Calculated properties

cubic Ni3B7O13Br boracite
functional: r2SCAN
calculated density: 4.16 g/cm3
energy above the convex hull of competing phases: 7 meV/atom
E_coh per atom: 6.17 eV per atom
experiment: Ni3B7O13Br (orthorhombic boracite, Pca21): density 4.1 g/cm³ (single crystal, measured density)

strontium manganate(VI) (SrMnO4) (I4_1/a)
functional: the RPA on formation and cohesion (on r2SCAN's orbitals)
atomisation energy per atom within the random phase approximation (RPA): 4.35 eV per atom

Ga2Ir2Mn (P-3m1)
functional: r2SCAN
magnetic moment per atom: 0.00 μB/atom

LiBa4OsO4(BO3)2 (I-42m)
functional: HSE06
computed electronic band gap: 2.47 eV

Ni3Ba6O10 (Immm)
functional: r2SCAN
computed electronic band gap: 0.00 eV

NdCuO3 (Imma)
functional: r2SCAN+U
remark: 4f moments left out
magnetic moment per atom: 0.00 μB/atom

half-Heusler CoMnSb (F-43m)
functional: r2SCAN
K0: 103 GPa

Ni2MnY2Ge5 (Ibam)
functional: r2SCAN
formation energy per atom: -0.59 eV per atom

Al2MoO6 (P42/mnm)
functional: r2SCAN+rVV10
formation energy per atom: -2.77 eV per atom

GeNbO (Amm2)
functional: r2SCAN
formation energy per atom: -1.44 eV per atom

VSbP (C2/m)
functional: r2SCAN+rVV10
volume: 17.7 A^3/atom

ThFeCH (Pmmm)
functional: r2SCAN
K0: 147 GPa

AuSbO (P2_1/m)
functional: r2SCAN+rVV10
calculated density: 9.82 g/cm3
energy above the convex hull of competing phases: 57 meV/atom
E_coh per atom: 3.91 eV per atom
electronic density of states at the Fermi level N(EF): 0.17 per eV per atom

manganese dicyanamide (Mn(dca)2)
functional: r2SCAN, by a search for non-collinear orders
total magnetic moment allowing for noncollinear order: 0.00 μB per formula unit

Mn3CrMoSc (P6_3mc)
functional: r2SCAN
shear modulus: 75 GPa
Young modulus: 174 GPa

Si3B10C(111) surface (Cm)
functional: r2SCAN
remark: may be polar
γ_surf: 2.47 J m-2